At the HSEsol level, the (010) surface of PtSbSe [Pmn21] (5.2 Å film) (remark: doubtful) shows a work function φ of 4.20 eV. According to r2SCAN+SOC, the (100) LaY2In surface [I-4m2] (7.1 Å thick layer) has a work function φ of 3.07 eV. According to LDA, the (001) Zr2Sn surface [Pnma] (18.2 Å thick layer) has a work function φ of 3.14 eV. At the MS0 level, a (110) slab of YScAuAg (thickness ≈ 10 Å) shows a work function φ of 3.41 eV. At the LDA level, the (100) FePt4 surface [I4/m] (12.2 Å thick layer) shows a work function φ of 5.52 eV. According to HSE, the (110) surface of Ta5WMo4 [P4/mmm] (6.8 Å film) has a work function φ of 4.82 eV. According to HSE, the (100) Y5AuSe4 surface [I4/m] (4.5 Å thick layer) has a work function φ of 2.79 eV. According to HSE03, an ultrathin sheet of VPdTe4 [Cm] (1-layer-thick film) (remark: doubtful: this k-mesh is coarse for a metal) has a work function φ of 4.77 eV. According to r²SCAN, a (010) slab of V4Ni2P3 (t_film ≈ 10 Å, surface ∥ parent {10-10}_hex, W replacing the outermost V) has a work function φ of 4.32 eV. At the vdW-DF level, the (100) PtNi6Zn2 surface [C2/m] (11.3 Å thick layer) shows a work function φ of 3.86 eV. According to r2SCAN+rVV10, the (101) Co2CuAl4 surface [I4/mmm] (11.0 Å thick layer) has a work function φ of 4.28 eV. At the HSE level, the (010) Ir5RhAl6 surface [Cmmm] (6.3 Å thick layer) (remark: doubtful) shows a work function φ of 5.01 eV.